Calculated properties

formula  system  functional  remark  highest harmonic wavenumber of H [cm-1]  Bader charge of H [e]
oxygen vacancy occupied by one hydrogen atom in amorphous InGaZnO4 (quench rate 3 K/ps)  defect charge -1, H bridging two Zn at 1.65 and 1.89 Å, H to nearest O 2.58 Å  r2SCAN  a learned potential made the glass; this method's wavenumbers just missed their lab check  1508  -0.46